wurtzite cadmium selenide (No. 186) was studied in r2SCAN, where its lowest optical phonon at the zone centre (negative if imaginary) equals 34.00 cm⁻¹.